## dissociation of adsorbed SiH into adsorbed H and Si on W(110)
harmonic transition-state theory on optB88-vdW//rev-vdW-DF2 results
remark: the same calculation in rev-vdW-DF2 missed its lab check on barriers; the saddle is mainly another motion than the bond's breaking
log10 of the forward rate coefficient in s⁻¹ at 200 °C: 9.8
log10 of the forward rate coefficient in s⁻¹ at 300 °C: 10.4
log10 of the forward rate coefficient in s⁻¹ at 400 °C: 10.8
log10 of the backward rate constant in site⁻¹ s⁻¹ at 300 °C and unit coverages: 7.8

## wurtzite Zn0.67Mg0.33O with 4.17% Ca on the cation sublattice, cell and ions relaxed to zero stress, one Zn30Mg16Ca2O48 SQS cell, single ferroelectric domain
DFT-r2SCAN results
remark: not checked against measurements
elastic stiffness coefficient c11 (Voigt notation): 200 GPa
elastic stiffness coefficient c12 (Voigt notation): 117 GPa
elastic stiffness coefficient c13 (Voigt notation): 104 GPa
elastic stiffness coefficient c33 (Voigt notation): 179 GPa
elastic stiffness coefficient c44 (Voigt notation): 43 GPa

## monoclinic InGaZnO4 (indium gallium zinc oxide) (P2/m), complex formed by Hf substituting for In and an In monovacancy (Hf(In)–V(In)), -2 charge state, on one indium site having 6 bonds to oxygen of 2.15–2.21 Å and another having 6 such bonds of 2.17–2.23 Å, gallium and zinc arranged in rows
DFT-r2SCAN results
net atomic charge from Bader analysis for one O atom 3.0 Å from the center of the defect: -1.28 e
average net Bader charge of 2 oxygen atoms at a distance of 3.6 Å from the defect centre: -1.33 e
average net Bader charge of 2 oxygen atoms at a distance of 3.8 Å from the defect centre: -1.27 e
net atomic charge from Bader analysis for one In atom 4.2 Å from the center of the defect: 1.94 e
net atomic charge from Bader analysis for one In atom 4.3 Å from the center of the defect: 1.93 e
net atomic charge from Bader analysis for one In atom 4.8 Å from the center of the defect: 1.93 e

## SiO2 on the polar faces of 4H-SiC (model 3), C atom (bonded to 1 F at 1.43 Å and 3 Si at 1.88 to 1.90 Å; bonded to the added F; 0.8 Å into the 4H-SiC from the interface at the C face (000-1) of 4H-SiC) at a C dangling bond (backed by three Si) with added F (charge -2; 0.1 Å into the 4H-SiC from the interface at the C face (000-1) of 4H-SiC) in a stack
PBEsol ΔSCF on HSE06 geometries results
remark: atoms' shifts narrowly missed their lab check; one small model of the interface
EB(C 1s, with defect) − EB(C 1s, same atom without defect): 0.73 eV
C 1s initial-state shift referenced to the same atom without the defect: 0.75 eV
core-hole screening contribution to the C 1s shift with respect to the same atom in the absence of the defect: -0.02 eV

## XeF2 adsorbed on the clean TiN(100) surface, coverage 0.86 per nm², reacted: split into Xe (on Ti) and 2 × F (on Ti), 2 Xe-F bonds opened
vdW-DF2 results
shortest F-Ti bond length between adsorbate and surface: 1.85 angstrom

## SiH3SiHSiH3 adsorbed on Si-terminated tetragonal MoSi2(112) precovered with 19.4 Mo per nm², 1.24 nm² cell
RPBE//rev-vdW-DF2 results
remark: the same calculation in rev-vdW-DF2 missed its lab check on clean surfaces; the surface itself rearranges; a bond is so stretched that an adsorbate may be little more than its pieces; the layer rearranges into a lower form than its reference; an adsorbed state may be short-lived
energy of formation from SiH4(g) and H2(g): -3.74 eV
ΔΔE_ads vs. clean surface (positive = weaker binding): -3.47 eV

## gas-phase reaction BiH2Ph → BiH + C6H6
transition-state theory on ωB97M(2)//PBE0-D3(BJ) results
remark: not checked against measurements; the products need a change of spin
log10[k∞(200 °C)/s⁻¹]: -0.8
log10[k∞(300 °C)/s⁻¹]: 1.6
log10[k∞(400 °C)/s⁻¹]: 3.3

## gas-phase reaction ZrF(OMe)3 → ZrF(OMe)2 + OMe
a collision-limit estimate on r2SCAN-D4//PBE0-D3(BJ) results
remark: not checked against measurements
common logarithm of an upper bound on the high-pressure-limit rate constant in s⁻¹ at 200 °C: -29.7
common logarithm of an upper bound on the high-pressure-limit rate constant in s⁻¹ at 300 °C: -21.0
common logarithm of an upper bound on the high-pressure-limit rate constant in s⁻¹ at 400 °C: -14.8

## Mo(NH2)Br2(ads) on β-Mo2N(001) (Mo/N-term.)
rev-vdW-DF2 results
remark: some starts fell apart, so it may be short-lived
q_Bader(ads): -0.75 e
ΔWF on adsorption, 1.08 nm² per adsorbate: 0.07 eV
highest-frequency harmonic mode of the adsorbate: 3422 cm^-1

## c-elemental silicon, Mn at an interstitial site (Mn(i)), charge +1, spin 2, about C3v symmetry, nucleus: Si with 4 Si at 2.35 to 2.36 Å, 4.53 Å from the atom with the most spin, mean of 6 alike
DFT-HSE06 results
remark: the isotropic part lacks core polarization
isotropic ²⁹Si hyperfine parameter A_iso: -2.31 MHz
axial component b of the ²⁹Si hyperfine tensor (A∥ = a + 2b): -0.29 MHz

## cubic Al (aluminium) (Fm-3m), pair formed by an off-center S_Al substitutional defect and an interstitial N atom, supercell of 108 sites, pair distance 3.49 Å, 1 shared host neighbour, N with 4 and S with 3 neighbouring Al
DFT-r2SCAN results
relaxation volume change ΔV_rel on pairing: 3.9 Å3
largest displacement among the host lattice atoms: 0.31 angstrom
q_Bader(N): -2.46 e
shortest nitrogen-aluminum distance: 1.84 angstrom
q_Bader(S): -1.76 e
shortest sulfur-aluminum distance: 2.32 angstrom

## elementary step NHNH* → 2NH* on the Mo(321) surface
r2SCAN+rVV10//rev-vdW-DF2 results
remark: the same calculation in rev-vdW-DF2 missed its lab check
ETS − EIS, with the adsorbed reactant as initial state: 0.20 eV
transition-state energy referenced to the vapour-phase reactant: -3.67 eV

## aqueous cleavage of the Si-As bond of SiH2(OH)-AsH2 (a cluster model of arsenic-doped silicon) by F⁻, 3 additional explicit water molecules, 1 M etchant, associative mechanism
ωB97M-V/SMD//B3LYP-D4 results
remark: this method missed its lab check
Δ‡G at 25 °C (greatest increase from the reactants or any preceding local minimum): 43.2 kJ/mol
per-bond log10 TST rate (rate in s⁻¹) for 1 M etchant at T = 25 °C: 5.2
dilute-limit log k at 25 °C (k = second-order Eyring rate constant per bond in M⁻¹ s⁻¹): 5.2

## gas-phase reaction Ta(CH2SiMe3)Cl4 → TaCl4 + CH2SiMe3
PBE0-D3(BJ) results
interatomic distance from tantalum to the carbon atom of the leaving ligand in the reactant: 2.088 angstrom
total Wiberg-Mayer bond index to the leaving ligand: 0.99
relaxed force constant of the bond that breaks: 222 N/m
net Bader charge on the leaving group in the reactant: -0.30 e
electronic dissociation energy to unrelaxed fragments: 378 kJ/mol

## hydrogen-free a-SiOC containing 9 at.% carbon (Si42C10O64 cell), reaction Si-O + H2O → Si-OH + H-O of one molecule with one Si-O bond, lowest value found among bonds of this type
PBE0-D3(BJ) on r2SCAN+rVV10 geometries results
remark: the same calculation in r2SCAN+rVV10 missed its lab check on reaction energies; the glass is a bond-switching model
reaction energy ΔE referenced to the isolated molecule and the bare glass, negative if favorable: -1.70 eV

## bare Ru(0001), reaction HfCl4 → HfCl3* + Cl* at a full inhibitor layer of diethyl disulfide (bound by Et2S2 → 2 C2H5S*; 2.5 per nm²), 1.57 nm² cell, gas at 10 Pa
transition-state theory on optB88-vdW//r2SCAN+rVV10 results
remark: not checked against measurements; the inhibitors move aside, over an unknown barrier; the product can fall back, so it assumes a further step that takes 1 s; the top may be a constrained point on the way into the layer; with estimated vibrations
log10 of the net turnover frequency in s⁻¹ at 150 °C, neglecting competing reactions: -1.9
log10 of the net turnover frequency in s⁻¹ at 250 °C, neglecting competing reactions: -3.3
log10 of the net turnover frequency in s⁻¹ at 350 °C, neglecting competing reactions: -4.9

## Si–Si oxidation in SiH2(OH)–SiH(SiH3)2 (Si cluster model) by CH3COOOH(aq), stepwise oxidative pathway, 1 M etchant, 3 added explicit waters
B3LYP-D4/C-PCM results
remark: this method missed its lab check
free-energy increase ΔG at 25 °C between the two states identified by ωB97M-V as setting the barrier: 72.7 kJ/mol

## gas-phase dissociation Ga(CH2tBu)Cl2⁻ → Ga(CH2tBu)Cl + Cl⁻
ωB97M-V//ωB97X-D3(BJ) results
remark: not checked against measurements
energy of dissociation at 0 K: 1.94 eV

## monoclinic hafnium(IV) oxide (P21/c), P substituting for Hf (P(Hf)), charge -1, atom: O with 1 P at 1.65 Å and 2 Hf at 2.12 to 2.24 Å, 1.6 Å from the defect
HSE06 ΔSCF on r2SCAN geometries results
remark: such values missed their lab check
O 1s XPS chemical shift vs. the equivalent site in the defect-free crystal: 0.89 eV
O 1s core-level binding energy shift relative to the average over O sites in the perfect crystal: 0.63 eV

## OH-terminated amorphous Al2O3 (7.2 OH nm⁻²), reaction [C5H9O2]* + MoCl5 → Cl* + [C5H9O2]MoCl4 at a full inhibitor layer of pivalic acid (bound by tBuCOOH + OH* → C5H9O2* + H2O; 3.6 per nm²), less one molecule per cell,, in-plane cell area 1.11 nm²
optB88-vdW//r2SCAN+rVV10 results
remark: not checked against measurements; from a constrained structure, not a true saddle; one patch of a glass that a learned potential made; the slab has a lower form
transition-state energy referenced to the reactants at infinite separation: 0.06 eV
ETS − EIS, with the adsorbed state as initial state (IS): 1.08 eV

## gaseous GaEtCl⁺, singlet, cation of: chloro(ethyl)gallium
ωB97X-D3(BJ) results
charge on the Ga atom from Hirshfeld population analysis (HPA): 0.83 e
Hirshfeld fragment charge of C2H5: 0.18 e
charge on the Cl atom from Hirshfeld population analysis (HPA): -0.01 e

## 180° ferroelectric domain wall lying in the (21-30) plane of wurtzite MgS, kinked IDB*, kink spacing 2½ cells, migrating by kink motion, +3% biaxial strain perpendicular to the polar axis
r2SCAN+rVV10 results
remark: not checked against measurements
EDW: 76.3 mJ/m²
Peierls barrier of the domain wall per unit area: 43.7 mJ/m²
field needed to eliminate the energy barrier to moving the whole wall at 0 K: 14 MV/cm
polarisation change across the domain wall: 94.7 μC cm⁻²

## dimerized Si0.5Ge0.5(100)-2×1 with one H adsorbed at each end of every dimer, reaction Si-H* + MoO2Cl2 → Si-MoO2Cl* + HCl (ligand exchange on a hydrogen-ended surface), in-plane supercell area 1.22 nm²
r2SCAN+rVV10 results
remark: one random arrangement of the alloy
product-state bond length of the newly formed Mo–Si bond: 2.54 angstrom

## Pt in place of one Si atom in the top plane of the Si-terminated TaSi2(10-12) surface
RPBE on rescaled rev-vdW-DF2 geometries results
remark: the same calculation in rev-vdW-DF2 missed its lab check on pure metals
formation energy of substitutional Pt on the Si site (referenced to the elemental solids): 0.57 eV
ΔE_seg (this site minus the equivalent site at 4.2 Å depth): -0.29 eV